Calculated properties

FeN (I4/mmm, no. 139) / DFT (PBE) / DOS near EF (about ±0.4 eV): 1.024 states/eV per atom / maximum local spin moment: 2.312 Bohr magnetons
TiV₃O₈ (Immm, no. 71) / DFT (PBE) / DOS near EF (about ±0.4 eV): 0.489 states/eV per atom / DOS spin polarization near EF: 88.97 % / maximum local spin moment: 0.804 Bohr magnetons
NaYPd10 (P6/mmm), +1.6% uniaxial strain along [0001], other dimensions held / DFT (PBE) / DOS near EF (about ±0.4 eV): 0.828 states/eV per atom
NbW (Cmmm, no. 65) / DFT-LDA / DOS near EF (about ±0.4 eV): 0.694 states/eV per atom
MgCo₃Ni₃Sn₆ (Cmm2, no. 35), (001) in-plane biaxial strain of +0.8% / DFT (PBEsol) / DOS near EF (about ±0.4 eV): 0.603 states/eV per atom / DOS spin polarization near EF: -7.21 % / maximum local spin moment: 0.475 Bohr magnetons / ΔE vs. the undeformed cell: 1.467 meV atom⁻¹ / direction-averaged in-plane stress σip (positive for tension): 1.954 GPa
Ni₃O₄ (I4₁/amd, no. 141), cell parameters taken from Mn₃O₄ / DFT-LDA (remark: doubtful: it relaxed to a cell whose proportions differ from the given one's by over 8%) / DOS near EF (about ±0.4 eV): 0.655 states/eV per atom / DOS spin polarization near EF: -40.03 % / maximum local spin moment: 0.801 Bohr magnetons
Sn₂SiGeSe₈ (Pmmm, no. 47) / DFT (PBEsol) / DOS near EF (about ±0.4 eV): 0.422 states/eV per atom
TaS₂, freestanding sheet / DFT (PBE) / DOS near EF (about ±0.4 eV): 0.429 states/eV per atom
In₄Al₂N₅P (P3m1, no. 156), cell parameters taken from Ga₄Al₂N₅P / r2SCAN meta-GGA / DOS near EF (about ±0.4 eV): 0.032 states/eV per atom
TaW3Si8 (I4/mmm) / r2SCAN meta-GGA / DOS near EF (about ±0.4 eV): 0.213 states/eV per atom
Ag2CuAl9 (P4/mmm), +2.4% biaxial strain in the (001) plane / r2SCAN meta-GGA / DOS near EF (about ±0.4 eV): 0.341 states/eV per atom / ΔE vs. the undeformed cell: 9.273 meV atom⁻¹ / direction-averaged in-plane stress σip (positive for tension): 3.994 GPa
Ta₃MoSe₈ (Immm, no. 71), at a pressure of 20 GPa / r2SCAN meta-GGA / DOS near EF (about ±0.4 eV): 0.514 states/eV per atom